Calculated properties

* surface reaction H2O* + F* → HF* + OH* on the Si-terminated (112) surface of tetragonal WSi2: RPBE//rev-vdW-DF2 (remark: the surface itself rearranges) activation barrier from the separately adsorbed reactants 0.69 eV
* the reaction MoO(OH)* + H* → MoO* + H2O* on Si-terminated Mo5Si3(110): r2SCAN+rVV10//rev-vdW-DF2 (remark: the same calculation in rev-vdW-DF2 missed its lab check; the saddle is only one stage's, and another may be higher; a lower path, on which other bonds change too, may exist; DFT didn't follow the whole path) activation barrier from the separately adsorbed reactants 2.02 eV
* reaction Ir(acac)* + H* → Ir* + Hacac* on Ir(211), Hacac: acetylacetone (enol), acac: acetylacetonate: r2SCAN+rVV10//rev-vdW-DF2 (remark: the same calculation in rev-vdW-DF2 missed its lab check; a much lower path may exist; DFT didn't follow the whole path) activation barrier from the separately adsorbed reactants 1.41 eV
* CH2CHCCH2 + O → CH2CCHCH + OH reaction with all species adsorbed on Rh(111): RPBE//rev-vdW-DF2 activation barrier from the separately adsorbed reactants 1.60 eV
* AlBr* + H* → Al* + HBr* on the Al-terminated Al3Ta(110) surface: RPBE//rev-vdW-DF2 (remark: the surface itself rearranges; only an estimate, as no saddle converged) activation barrier from the separately adsorbed reactants 1.03 eV
* reaction Ni(dmap)* + H* → Ni* + Hdmap* on Ni-terminated δ-Ni2Si(100) (axes b < a < c), Hdmap: 1-dimethylamino-2-propanol, dmap: 1-dimethylamino-2-propoxide: rev-vdW-DF2 (remark: this method missed its lab check; the saddle is only one stage's, and another may be higher; DFT didn't follow the whole path) activation barrier from the separately adsorbed reactants 1.31 eV
* CCCH2CH(O)O + O → CCCHCH(O)O + OH reaction with all species adsorbed on W(110): optB88-vdW//rev-vdW-DF2 (remark: the same calculation in rev-vdW-DF2 missed its lab check) activation barrier from the separately adsorbed reactants 2.25 eV
* the reaction CH3N(CH)CH2* + O* → CH3N(C)CH2* + OH* on Mo(110): r2SCAN+rVV10//rev-vdW-DF2 (remark: the same calculation in rev-vdW-DF2 missed its lab check) activation barrier from the separately adsorbed reactants 1.22 eV
* CH3C(CH)O + O → CH3C(C)O + OH reaction with all species adsorbed on Ru(10-15): RPBE//rev-vdW-DF2 activation barrier from the separately adsorbed reactants 1.26 eV
* the reaction MoOCl4* + H* → MoOCl3* + HCl* on Si-terminated tetragonal MoSi2(112): rev-vdW-DF2 (remark: this method missed its lab check; the surface itself rearranges; further bonds break past the saddle) activation barrier from the separately adsorbed reactants 2.03 eV
* AlH3I* + TiI3* → TiHI3* + AlH2I* step on the (110) surface of Al3Ti with Al termination: optB88-vdW//rev-vdW-DF2 (remark: the same calculation in rev-vdW-DF2 missed its lab check) activation barrier from the separately adsorbed reactants 0.20 eV
* reaction Cu(P(CH3)3)(acac)* + H* → Cu(P(CH3)3)* + Hacac* on Cu(111), Hacac: acetylacetone (enol), acac: acetylacetonate: RPBE//rev-vdW-DF2 (remark: the path may rise further; only an estimate, as no saddle converged) activation barrier from the separately adsorbed reactants 0.87 eV
* reaction Si2H6* + Cl* → SiH3SiH2* + HCl* on the Ni/Si-terminated NiSi(111) surface: rev-vdW-DF2 (remark: this method missed its lab check) activation barrier from the separately adsorbed reactants 1.23 eV
* reaction Hf(NH2)I* + H* → Hf(NH2)* + HI* on the Hf/N-terminated HfN(100) surface: r2SCAN+rVV10//rev-vdW-DF2 (remark: the same calculation in rev-vdW-DF2 missed its lab check; the program warned about an electronic state; close to its periodic image, so may depend on the cell's size; freeing the products takes more than this barrier; probably too high; only an estimate, as no saddle converged; a reactant or product has no intact minimum) activation barrier from the separately adsorbed reactants 3.02 eV
* reaction NbCl2* + H* → NbCl* + HCl* on Si-terminated NbSi2(10-12): rev-vdW-DF2 (remark: this method missed its lab check; the surface itself rearranges) activation barrier from the separately adsorbed reactants 1.65 eV
* reaction Ni(tmeda)Cl* + AlH(CH3)2Cl* → NiH(tmeda)Cl* + Al(CH3)2Cl* on Al/Ni-terminated NiAl(110), tmeda: tetramethylethylenediamine: optB88-vdW//rev-vdW-DF2 (remark: the same calculation in rev-vdW-DF2 missed its lab check; an earlier saddle may be higher; further bonds break past the saddle; the top lies below the separated reactants or products) activation barrier from the separately adsorbed reactants -0.02 eV